DFT results

ordered MnSe$_{0.5}$S$_{0.5}$ [R$\bar{3}$m] by DFT-HSE06 => calculated least direct gap 3.15 eV